r²SCAN gives Mg₃Fe₁₃V₈O₃₂ [C2/m, No. 12] a mass per unit volume of 4.88 g cm⁻³, an energy relative to competing phases of -8 meV/atom and a cohesive energy per atom of 5.62 eV atom⁻¹.

r2SCAN+rVV10 predicts that Ruddlesden-Popper Sr₃Mo₂O₇ (NM calculation) has a mass per unit volume of 5.89 g cm⁻³, a cohesive energy per atom of 5.89 eV atom⁻¹ and a total density of states (TDOS) at EF of 0.411 per eV per atom.

r²SCAN predicts that HfTi₂O₆ [P2₁/c, No. 14] has a mass per unit volume of 5.97 g cm⁻³, an energy relative to competing phases of 20 meV/atom and a cohesive energy per atom of 7.11 eV atom⁻¹.

r2SCAN+rVV10 predicts that MgSc₂TaS₆ [P1̄, No. 2] (NM calculation) has a mass per unit volume of 3.99 g cm⁻³ and a cohesive energy per atom of 5.48 eV atom⁻¹.

r2SCAN+rVV10 gives ScAs3S6 [P-1] a mass per unit volume of 2.98 g cm⁻³, an energy relative to competing phases of 67 meV/atom and a cohesive energy per atom of 3.80 eV atom⁻¹.

Measurements on NbO2F (Pm-3m) find a density of 4 g/cm³. r²SCAN predicts that NbO2F [Im-3] has a mass per unit volume of 3.04 g cm⁻³, an energy relative to competing phases of 55 meV/atom and a cohesive energy per atom of 6.29 eV atom⁻¹.

r²SCAN gives In₃WN₅ [P6₃/mmc, No. 194] a mass per unit volume of 7.17 g cm⁻³, an energy relative to competing phases of 285 meV/atom and a cohesive energy per atom of 4.28 eV atom⁻¹.

Experiment gives Cs3MnCl5 (I4/mcm) a density of 3.3 g/cm³ (Cs3CoCl5 type, X-ray density). r2SCAN+U gives Cs3MnCl5 [I4/mcm] a mass per unit volume of 3.28 g cm⁻³ and an energy relative to competing phases of 6 meV/atom.

r2SCAN+rVV10 gives Sc2SnS4 [Cmc21] a mass per unit volume of 3.74 g cm⁻³ and a cohesive energy per atom of 5.16 eV atom⁻¹.

r²SCAN gives perovskite CaCoH₃ a mass per unit volume of 3.87 g cm⁻³, an energy relative to competing phases of 5 meV/atom and a cohesive energy per atom of 3.28 eV atom⁻¹.

r2SCAN+U gives Sr3NiO5 [C2/m] a mass per unit volume of 4.73 g cm⁻³ and an energy relative to competing phases of 239 meV/atom.

r2SCAN+rVV10 predicts that TiMo₂Te₄ [P1̄, No. 2] has a mass per unit volume of 7.58 g cm⁻³ and a cohesive energy per atom of 4.21 eV atom⁻¹.